Simulation summary

When Ag-doped Σ9 (221)[1-10] symmetric tilt grain boundary of fcc Cu (area per solute atom of 0.77 nm²) is calculated with DFT-r2SCAN (remark: this method missed its lab check), the solute segregation energy to the lowest-energy site from a substitutional site in bulk Cu (negative if bound) is -0.24 eV.